Computed values

NaZn3Al (space group P6/mmm) was studied in PBE (remark: doubtful), where its DOS near E_F (about ±0.2 eV) equals 0.347 states/eV per atom.

Ta (space group Im-3m) was studied in r2SCAN, where its DOS near E_F (about ±0.2 eV) equals 1.256 states/eV per atom and its average band velocity magnitude at E_F equals 6.172 10⁵ m/s.

Within PBE, cobalt aluminide (CoAl) (space group C2/m, monoclinic) (ferromagnetic) is found to have a DOS near E_F (about ±0.2 eV) of 0.691 states/eV per atom, a spin polarization near the Fermi level of -24.84 % and a highest spin moment of any atom of 0.555 Bohr magnetons.

TaMoS4 (space group P-6m2, hexagonal) (+1.5% (0001) biaxial strain) was studied in LDA, where its DOS near E_F (about ±0.2 eV) equals 0.385 states/eV per atom.

Within PBE, RuIrSi4 (space group R-3m, rhombohedral) is found to have a DOS near E_F (about ±0.2 eV) of 0.398 states/eV per atom.

Within rev-vdW-DF2, ordered CdSe0.5Te0.5 (space group P4/nmm, tetragonal) (relaxed from P4/nmm) is found to have a DOS near E_F (about ±0.2 eV) of 0.350 states/eV per atom.

ordered Sn0.1Ge0.9 (space group R3m, rhombohedral) (-3.6% axial strain in the [1-100] direction) was studied in GFN1-xTB (tight binding) (remark: doubtful: the k-mesh, or the interpolation on it, may be too coarse), where its DOS near E_F (about ±0.2 eV) equals 0.075 states/eV per atom.

CoNiGe2Si2 (space group R-3m, rhombohedral) (strained +3.38% in shear between [1-100] and [0001]) was studied in PBEsol, where its DOS near E_F (about ±0.2 eV) equals 0.208 states/eV per atom, its strain energy per atom equals 2.611 meV atom⁻¹ and its τ equals 1.852 GPa.

Within PBEsol, NbMo (space group Cmmm) (-1.5% biaxial strain in the (100) plane) is found to have a DOS near E_F (about ±0.2 eV) of 0.590 states/eV per atom, an average band velocity magnitude at E_F of 8.050 10⁵ m/s, a strain energy per atom of 10.90 meV atom⁻¹ and an average in-plane stress (tensile positive) of -6.868 GPa.

Within LDA, TaW2 (space group Fmmm, orthorhombic) (+1.5% (001) biaxial strain) is found to have a DOS near E_F (about ±0.2 eV) of 0.442 states/eV per atom, an average band velocity magnitude at E_F of 7.926 10⁵ m/s, a strain energy per atom of 9.246 meV atom⁻¹ and an average in-plane stress (tensile positive) of 6.098 GPa.

Within PBEsol, Ag2Cu2Al (space group R3m, rhombohedral) (+3.6% uniaxial deformation along [0001], cell otherwise fixed) (remark: doubtful: the k-mesh, or the interpolation on it, may be too coarse) is found to have a DOS near E_F (about ±0.2 eV) of 0.295 states/eV per atom.

Within PBEsol, rock-salt cadmium telluride (space group Fm-3m, cubic) is found to have a DOS near E_F (about ±0.2 eV) of 0.438 states/eV per atom, an average band velocity magnitude at E_F of 5.803 10⁵ m/s, a Hill-averaged shear modulus G_H of 21.14 GPa, a Young's modulus (Voigt–Reuss–Hill average) of 56.38 GPa, a second-order elastic constant C11 of 102.5 GPa and a second-order elastic constant C12 of 33.45 GPa. As measured, CdTe (F-43m) has a shear modulus of 14.2 GPa. As measured, CdTe (zincblende, F-43m) has a Young's modulus of 37 GPa.

ZrPtGe2 (space group Pmn2_1, orthorhombic) was studied in PBE+SOC, where its DOS near E_F (about ±0.2 eV) equals 0.397 states/eV per atom.

V2Se5 (space group I4/mmm, tetragonal) was studied in PBEsol, where its DOS near E_F (about ±0.2 eV) equals 0.749 states/eV per atom.

Within PBEsol, HgZnOSe (space group P3m1, trigonal) is found to have a DOS near E_F (about ±0.2 eV) of 0.316 states/eV per atom and an average band velocity magnitude at E_F of 2.841 10⁵ m/s.

Within LDA, VSnSe4 (space group P2/m, monoclinic) (+3.6% uniaxial deformation along [001], cell otherwise fixed) is found to have a DOS near E_F (about ±0.2 eV) of 0.600 states/eV per atom, a spin polarization near the Fermi level of 15.82 % and a highest spin moment of any atom of 0.598 Bohr magnetons.

ordered Ge0.125Si0.875 (space group R3, rhombohedral) (-0.5% (0001) biaxial strain) was studied in rev-vdW-DF2 (remark: doubtful), where its DOS near E_F (about ±0.2 eV) equals 0.107 states/eV per atom.

Within r2SCAN, TaAlN (space group P4/nmm, tetragonal) is found to have a DOS near E_F (about ±0.2 eV) of 0.358 states/eV per atom.

A nanosheet of MnGaAlS4 (in the MnGaAlSe4 lattice) was studied in PBE, where its DOS near E_F (about ±0.2 eV) equals 0.252 states/eV per atom, its spin polarization near the Fermi level equals 18.48 % and its highest spin moment of any atom equals 4.051 Bohr magnetons.

Within SCAN, ordered Zr0.5Ti0.5Si (space group P2_1/m, monoclinic) is found to have a DOS near E_F (about ±0.2 eV) of 0.281 states/eV per atom.

Within PBE, CrPtTe4 (space group P-3m1, trigonal) is found to have a DOS near E_F (about ±0.2 eV) of 0.301 states/eV per atom, a spin polarization near the Fermi level of 17.78 % and a highest spin moment of any atom of 2.719 Bohr magnetons.

Within PBE, PbSnBi2 (space group R3m) is found to have a DOS near E_F (about ±0.2 eV) of 0.521 states/eV per atom and an average band velocity magnitude at E_F of 10.19 10⁵ m/s.

Within r2SCAN, SnSiNSb (space group P3m1) (at 2 GPa) is found to have a DOS near E_F (about ±0.2 eV) of 0.137 states/eV per atom.

Heusler MnCo2Si (space group Fm-3m, cubic) (in the MnCo2Ge lattice) was studied in PBE, where its DOS near E_F (about ±0.2 eV) equals 0.328 states/eV per atom, its average band velocity magnitude at E_F equals 4.925 10⁵ m/s, its spin polarization near the Fermi level equals 99.08 % and its highest spin moment of any atom equals 3.040 Bohr magnetons. Measurements on unstrained MnCo2Si (Heusler, Fm-3m) find an ordered moment of 3.57 μB (for Mn).

face-centered cubic antimony was studied in PBE, where its DOS near E_F (about ±0.2 eV) equals 0.723 states/eV per atom and its average band velocity magnitude at E_F equals 13.37 10⁵ m/s.

Within AM05, Ba2TiMnSb4 (space group I-4m2) (+2.25% shear strain between [110] and [001]) (remark: doubtful) is found to have a DOS near E_F (about ±0.2 eV) of 0.534 states/eV per atom, a spin polarization near the Fermi level of -79.93 % and a highest spin moment of any atom of 3.589 Bohr magnetons.

A nanosheet of HfTaSn2S8 (under an in-plane biaxial strain of +0.75%) was studied in PBEsol, where its DOS near E_F (about ±0.2 eV) equals 0.143 states/eV per atom, its strain energy per atom equals 1.043 meV atom⁻¹ and its average in-plane stress σ_2D (+ tensile, − compressive) equals 0.646 N/m.

IrCoGeSi (space group P2_1, monoclinic) (-1.5% axial strain in the [100] direction) was studied in LAK (remark: doubtful), where its DOS near E_F (about ±0.2 eV) equals 0.206 states/eV per atom.

Within PBEsol, WSiC2 (space group P3m1, trigonal) (+2.25% (0001) biaxial strain) is found to have a DOS near E_F (about ±0.2 eV) of 0.252 states/eV per atom, an average band velocity magnitude at E_F of 4.652 10⁵ m/s, a strain energy per atom of 16.38 meV atom⁻¹ and an average in-plane stress (tensile positive) of 9.912 GPa.

Within WC, CaCuSnO4 (space group I4mm, tetragonal) (remark: doubtful) is found to have a DOS near E_F (about ±0.2 eV) of 0.105 states/eV per atom.

NiTe (space group P63/mmc) was studied in PBEsol, where its DOS near E_F (about ±0.2 eV) equals 0.585 states/eV per atom.

Within PBEsol, LaIrGe (space group I41md) (+1.6% uniaxial strain along [001], other dimensions held) is found to have a DOS near E_F (about ±0.2 eV) of 0.550 states/eV per atom, a strain energy per atom of 3.559 meV atom⁻¹ and an axial stress under uniaxial loading (tensile positive) of 3.006 GPa.